Pb₈Te(001) (I4/mmm) (10.0 Å slab) was studied in optPBE-vdW, where its vacuum work function equals 4.00 eV. Within r²SCAN, Ca5Ag (C2/m) is found to have an a of 13.20 Å, a b-axis length of 3.854 Å and a c of 9.450 Å. Within PBEsol+SOC, Co substituting for Pt (next to 3 In and 9 Pt) in Pt5In (P-62m) (20% Co) is found to have an electronic density of states near the Fermi level (within about 0.4 eV) of 1.057 states/eV per atom, a total spin moment m_s of the cell of 2.118 Bohr magnetons, a maximum spin magnetic moment on a single atom of 1.779 Bohr magnetons and a largest orbital moment magnitude on any atom of 0.053 Bohr magnetons. A neutral P vacancy in InAlPAs (I212121) (32-atom cell) was studied in vdW-DF2 (remark: doubtful), where its total spin moment m_s of the cell equals 0.142 Bohr magnetons and its maximum spin magnetic moment on a single atom equals 0.013 Bohr magnetons. The Ag_Ni defect (site 1 of 2) in Co₃Pd₅Ni₂ (P3m1) (dopant: Ag, 25%) was studied in GGA-PBEsol, where its electronic density of states near the Fermi level (within about 0.4 eV) equals 1.205 states/eV per atom, its degree of spin polarisation around E_F equals -56.67 %, its total spin moment m_s of the cell equals 16.16 Bohr magnetons and its maximum spin magnetic moment on a single atom equals 2.028 Bohr magnetons. A neutral C vacancy (site 1 of 5) in Zr2Ta4C5Si (Pm) (24-atom cell, from the pure elements) was studied in HSE (remark: doubtful: it includes the strain energy of another functional's geometry), where its formation enthalpy equals 0.52 eV. Au₃Ag₇ (C2/m) was studied in GGA-PBEsol, where its heat of formation equals -0.05 eV per atom. ScTaCo₂Bi₂(100) (Pmn2₁) (8.6 Å slab) was studied in r2SCAN+rVV10, where its E_surf equals 1.79 J/m^2.